Simulation summary

compound	symmetry	case	method	remark	⁷⁵As nuclear quadrupole coupling constant [MHz]	net spin within the atom's Voronoi cell [electrons]
zinc-blende gallium(III) arsenide	F-43m	W substituting for Ga, charge 0, spin 1/2, about D2d symmetry, nucleus: As with 4 Ga at 2.45 to 2.46 Å, 4.7 Å from the atom with the most spin, mean of 4 alike	PBEsol on HSE06 geometries	the ground state is unsure	-3.96	0.001